DFT results

| crystal | system | theory | remark | segregation energy from substitutional solution in the NiSi2 bulk (negative when the solute is bound) [eV] |
|---|---|---|---|---|
| S substituting for Ni at the Σ11 (113)[1-10] symmetric tilt grain boundary in fluorite NiSi2 | substituting on the most compressed Ni site, one solute atom per 0.72 nm² | DFT-r2SCAN | not checked against measurements; the solute relaxes over 1 Å off that site | -0.06 |